DFT results

When tantalum atoms randomly occupying titanium lattice sites in titanium disilicide in Fddd, #70 (c = 11.9/100 per lattice site, or 36% relative to Ti sites only) is calculated with DFT-PBEsol, the typical spacing from one tantalum atom to the closest other tantalum atom is 3.19 angstrom, the typical separation of Ta from its nearest Ti neighbour is 3.19 angstrom, the typical separation of Ta from its nearest Si neighbour is 2.57 angstrom, the typical spacing from one titanium atom to the closest other titanium atom is 3.19 angstrom, the typical separation of Ti from its nearest Si neighbour is 2.53 angstrom and the typical spacing from one silicon atom to the closest other silicon atom is 2.51 angstrom.
We ran DFT-PBEsol on amorphous Ru48Ta12C40 (a-Ru48Ta12C40) (melt-and-quench method) (remark: some light atoms bonded to each other; a learned potential made the glass) and found that its representative Ta-to-nearest-Ta distance is 3.09 angstrom, its typical Ta-to-nearest-C distance is 2.15 angstrom, its typical Ta-to-nearest-Ru distance is 2.63 angstrom, its representative C-to-nearest-C distance is 2.79 angstrom, its typical C-to-nearest-Ru distance is 2.00 angstrom and its representative Ru-to-nearest-Ru distance is 2.64 angstrom.